At the transition-state theory on r²SCAN+rVV10 (no better than guessing on published processes) level, the initial uptake of tricarbonyl(2,3-dimethylbutadiene)ruthenium with no inhibitor on Si(100)-(2×1), with one OH and one H on each dimer, and every OH on the same side of the row versus methylated amorphous SiO2 (a model of SiOCH), with 2.8 Si-CH3 and 1.4 OH per nm² (under 10 Pa of precursor) (remark: this method missed its lab check on sticking probabilities; first steps on ideal surfaces, not a film's selectivity; one patch of a glass that a learned potential made; the limits are for a further step that takes 1 s or no time; the slab may have a lower form; this approach missed its lab check on selectivity; uptake on SiOCH may be too low) shows a lower limit of log10 of the uptake rate on hydroxylated Si over that on SiOCH (250 °C) of -3.6, a lower limit of log10 of the uptake rate on hydroxylated Si over that on SiOCH (350 °C) of -2.7, a upper limit of log10 of the uptake rate on hydroxylated Si over that on SiOCH (250 °C) of 0.8 and a upper limit of log10 of the uptake rate on hydroxylated Si over that on SiOCH (350 °C) of 2.1.